Calculated properties

According to r2SCAN with HSE06's shift, amorphous As42Ge21Te37 (remark: a learned potential made the glass) has an index of refraction (n) for 1550 nm light of 4.150. According to r2SCAN with HSE06's shift, amorphous Ga30Sb11Se59 (remark: a learned potential made the glass) has an index of refraction (n) for 1550 nm light of 2.782. At the r2SCAN+rVV10 level, non-crystalline 50.5SnO2·23.1SiO2·9.9In2O3·16.5ZnO (remark: a learned potential made the glass) shows a mass per unit volume of 5.588 g/cm3, a Young's modulus of 100 GPa, an average cation coordination number of 5.13, a mean bond length ⟨d⟩ of 1.996 Å and a formation energy E_f of -1.99 eV per atom. According to r2SCAN+rVV10, amorphous Si52Mg48 oxide (remark: a learned potential made the glass) has a mass per unit volume of 2.769 g/cm3, a Young's modulus of 97.3 GPa, an average cation coordination number of 4.42, a mean bond length ⟨d⟩ of 1.838 Å and a formation energy E_f of -2.99 eV per atom.